Simulation summary

| Formula | Space group | Functional | Result |
|---|---|---|---|
| Zn₄Cu₃Ir₂ | C2/m | r2SCAN | ε2^inter(3 eV) 9.8; ε2^inter(5 eV) 7.9 |
| Ti4Fe3Co | Pmmm | r2SCAN | ε2^inter(3 eV) 25; ε2^inter(5 eV) 11 |
| RuPdBaO₆ | P312 | r2SCAN | ε2^inter(0.5 eV) 4.2; ε2^inter(0.75 eV) 1.2; ε2^inter(1 eV) 1.7; ε2^inter(1.25 eV) 4.2; ε2^inter(1.5 eV) 3.3; ε2^inter(2 eV) 7.4 |
| Sr3Mg3In8 | Immm | r2SCAN | ε2^inter(3 eV) 12; ε2^inter(5 eV) 3.4 |
| Mo₃B₂ | Immm | r2SCAN | ε2^inter(3 eV) 20; ε2^inter(5 eV) 15 |
| CuNi | P6₃/mmc | r2SCAN | ε2^inter(0.5 eV) 79; ε2^inter(0.75 eV) 48; ε2^inter(1 eV) 35; ε2^inter(1.25 eV) 31; ε2^inter(1.5 eV) 27; ε2^inter(2 eV) 20 |
| SrNiGa | C2/m | r2SCAN | ε2^inter(3 eV) 7.9; ε2^inter(5 eV) 3.5 |
| Ni2PdGa2 | P4/mbm | r2SCAN | ε2^inter(0.5 eV) 43; ε2^inter(0.75 eV) 38; ε2^inter(1 eV) 36; ε2^inter(1.25 eV) 29; ε2^inter(1.5 eV) 19; ε2^inter(2 eV) 12 |
| La4SiBiSe2 | P2/m | r²SCAN+rVV10 | ε2^inter(3 eV) 8.4; ε2^inter(5 eV) 8.1 |
| AgMg₂Ca₃ | Cmmm | r2SCAN | ε2^inter(0.5 eV) 34; ε2^inter(0.75 eV) 9.7; ε2^inter(1 eV) 5.1; ε2^inter(1.25 eV) 6.6; ε2^inter(1.5 eV) 8.0; ε2^inter(2 eV) 6.4 |
| AlGa₂Pd₄Mg | R3̄m | r2SCAN | ε2^inter(3 eV) 7.0; ε2^inter(5 eV) 6.9 |
| Al₂Au₄ScY | R3̄m | r2SCAN | ε2^inter(0.5 eV) 67; ε2^inter(0.75 eV) 39; ε2^inter(1 eV) 32; ε2^inter(1.25 eV) 20; ε2^inter(1.5 eV) 18; ε2^inter(2 eV) 14 |
| Sc2InSn2 | P4/mbm | r2SCAN | ε2^inter(0.5 eV) 48; ε2^inter(0.75 eV) 43; ε2^inter(1 eV) 32; ε2^inter(1.25 eV) 29; ε2^inter(1.5 eV) 29; ε2^inter(2 eV) 25 |
| ZnNi₂FeC | P4/mmm | r2SCAN | ε2^inter(3 eV) 11; ε2^inter(5 eV) 9.7 |
| Y6ScTe8 | Fm-3m | r²SCAN+rVV10 | ε2^inter(0.5 eV) 14; ε2^inter(0.75 eV) 5.6; ε2^inter(1 eV) 2.4; ε2^inter(1.25 eV) 1.8; ε2^inter(1.5 eV) 2.3; ε2^inter(2 eV) 2.2 |
| In₂CaSb | P4/mmm | r²SCAN+rVV10 | ε2^inter(3 eV) 9.5; ε2^inter(5 eV) 4.6 |
| Sn₂AuBa₂ | C2/m | r2SCAN | ε2^inter(0.5 eV) 14; ε2^inter(0.75 eV) 16; ε2^inter(1 eV) 16; ε2^inter(1.25 eV) 14; ε2^inter(1.5 eV) 14; ε2^inter(2 eV) 15 |
| Sn | I4₁/amd | r2SCAN | ε2^inter(0.5 eV) 100; ε2^inter(0.75 eV) 53; ε2^inter(1 eV) 67; ε2^inter(1.25 eV) 56; ε2^inter(1.5 eV) 31; ε2^inter(2 eV) 19 |
| Y4CTe2S | P2/m | r2SCAN | ε2^inter(3 eV) 6.5; ε2^inter(5 eV) 9.0 |
| Al₃GaZn₄Ca₂ | P4̄m2 | r2SCAN | ε2^inter(3 eV) 20; ε2^inter(5 eV) 4.9 |
| IrLa₅S₄ | I4/m | r²SCAN+rVV10 | ε2^inter(3 eV) 8.9; ε2^inter(5 eV) 6.2 |
| InBi | Immm | r²SCAN+rVV10 | ε2^inter(3 eV) 8.1; ε2^inter(5 eV) 3.2 |
| RhSn2 | I4/mcm | r2SCAN | ε2^inter(3 eV) 15; ε2^inter(5 eV) 13 |
| ScPd5Te | P4/mmm | r2SCAN | ε2^inter(0.5 eV) 45; ε2^inter(0.75 eV) 34; ε2^inter(1 eV) 25; ε2^inter(1.25 eV) 40; ε2^inter(1.5 eV) 45; ε2^inter(2 eV) 27 |
| AlHf₂ | I4/mcm | r2SCAN | ε2^inter(3 eV) 13; ε2^inter(5 eV) 7.7 |
| MgMnB4 | Cmmm | r2SCAN | ε2^inter(0.5 eV) 11; ε2^inter(0.75 eV) 13; ε2^inter(1 eV) 16; ε2^inter(1.25 eV) 12; ε2^inter(1.5 eV) 14; ε2^inter(2 eV) 18 |
| Sn₂Ag₈Mg | C2/m | r2SCAN | ε2^inter(3 eV) 6.6; ε2^inter(5 eV) 3.6 |
| Pd₃MoZr₄ | P4/mmm | r2SCAN | ε2^inter(3 eV) 12; ε2^inter(5 eV) 13 |
| AuCu3-type Pd₃Lu | - | r2SCAN | ε2^inter(0.5 eV) 3.3; ε2^inter(0.75 eV) 8.5; ε2^inter(1 eV) 11; ε2^inter(1.25 eV) 4.2; ε2^inter(1.5 eV) 9.1; ε2^inter(2 eV) 11 |
| Ga₂RhY₅ | Pbam | r2SCAN | ε2^inter(3 eV) 10; ε2^inter(5 eV) 6.8 |
| PdMg | P4/mmm | r2SCAN | ε2^inter(0.5 eV) 23; ε2^inter(0.75 eV) 14; ε2^inter(1 eV) 10; ε2^inter(1.25 eV) 7.7; ε2^inter(1.5 eV) 6.7; ε2^inter(2 eV) 8.0 |
| Zn₃Ag₂Ca₂ | C2/m | r2SCAN | ε2^inter(0.5 eV) 104; ε2^inter(0.75 eV) 62; ε2^inter(1 eV) 40; ε2^inter(1.25 eV) 21; ε2^inter(1.5 eV) 16; ε2^inter(2 eV) 11 |